{"compound": "PtAu2Sn4", "space_group": "No. 12", "method": "r2SCAN+rVV10", "E_f [eV atom⁻¹]": -0.27}
{"compound": "Y2CoAl8", "space_group": "No. 123", "system": "(113) face, spin-paired calculation", "method": "r2SCAN", "electron work function [eV]": 4.15}
{"compound": "Ba2Sn3O8", "space_group": "No. 12", "method": "PBE0", "calculated energy band gap [eV]": 4.64}
{"compound": "Tl2HfTe3", "space_group": "No. 11", "method": "r2SCAN+rVV10", "lattice thermal conductivity along the most conductive direction at 300 K (BTE, r2SCAN) [W/m-K]": 0.84}